DFT results

α-cristobalite SiO2(101) with 4.9 single silanols per nm², C atom (in a molecule with no bond to the surface; bonded to 3 F and C) of intact adsorbed CF3COOH, coverage 0.61 per nm² by HSE06 ΔSCF on r2SCAN+rVV10 geometries (remark: its lab check passed, but had no case like this) → C 1s core-electron binding energy (CEBE) from the adsorbate-free substrate's vacuum level on a scale anchored to one measured line 298.90 eV